Calculated properties

| crystal | space group | case | method | remark | result |
|---|---|---|---|---|---|
| Ba$_3$CrN$_3$ | P6$_3$/m | r2SCAN structure | r2SCAN + SOC + Boltzmann transport with a constant relaxation time | the same calculation in r2SCAN missed its lab check on Hall coefficients for a constant mean free path; the structure isn't fully relaxed; a component's sign depends on the scattering that is assumed; so anisotropic that a polycrystal's value can lie far from the mean; numerically unsure, as it hardly conducts in one direction | ordinary R$_H$ (B ∥ a, B → 0, 295 K) 19.4 ×10⁻¹⁰ m³/C; ordinary weak-field Hall coefficient at 295 K with the field along the c axis (negative for electron-like carriers) 521 ×10⁻¹⁰ m³/C; 295 K ordinary Hall coeff. (low field, avg. over directions, − for electrons, + for holes) 187 ×10⁻¹⁰ m³/C |
| Cl loss from SiH$_2$Cl* to give SiH$_2$* and Cl* on the Si-terminated (210) facet of HfSi (axis convention b < c < a) | - | - | harmonic transition-state theory on optB88-vdW//rev-vdW-DF2 | the same calculation in rev-vdW-DF2 missed its lab check on barriers | log10 k$_{fwd}$ (s⁻¹) at 200 °C 12.6; log10 k$_{fwd}$ (s⁻¹) at 300 °C 12.6; log10 k$_{fwd}$ (s⁻¹) at 400 °C 12.7; log10 of the reverse rate constant in s⁻¹ at 300 °C, per site at unit coverages 8.5 |
| the gas-phase dissociative electron attachment e⁻ + SiH3Me → SiH2Me⁻ + H | - | - | r2SCAN-D4//ωB97X-D3(BJ) | not checked against measurements | thermodynamic energy threshold E$_{thr}$ at 0 K 2.77 eV |
| gas-phase ion-pair formation e⁻ + SiH(NEt2) → Si(NEt2)⁺ + H⁻ + e⁻ | - | - | CCSD(T)//ωB97X-D3(BJ) | not checked against measurements | thermodynamic energy threshold E$_{thr}$ at 0 K 8.62 eV |
| amorphous Si3N4 with 4.3 NH2 and 4.3 NH per nm² | - | C atom (in C9H10O2Ru; bonded to 2 H, C and Ru) of reacted RuCpEt(CO)2 (inserted into a surface Si-N bond), coverage 0.86 per nm² | HSE06 ΔSCF on r2SCAN+rVV10 geometries | not checked against measurements; one small patch, and a learned potential made the glass; the surface is metastable, as it has a lower form; other products may be lower | core-level C 1s binding-energy shift (relative to C bonded to 2 H, C and Ru in gaseous RuCpEt(CO)2) -2.10 eV |
| vacancy-compensated Be-doped wurtzite AlN (Be on 18.8% of cation sites, vacancies on 6.25% of N sites) | - | stress-free, one quasi-random Al39Be9N45 cell | r²SCAN | - | √(C$_{33}$^D/ρ) 10.74 km/s |
| gaseous WCp(CO)(NO)⁺ | - | cation of: carbonyl(cyclopentadienyl)(nitrosyl)tungsten | ωB97M-V//ωB97X-D3(BJ) | - | multiplicity of the electronic ground state 2 |
| ZrO$_2$:Al,Ti (P21/c monoclinic), Al on 12.5% and Ti on 6.25% of cation sites, compensating vacancies on 3.12% of O sites | - | stress-free, one quasi-random Zr26Al4Ti2O62 cell | LDA | not checked against measurements | calculated electronic band gap (counting any defect levels) 2.86 eV |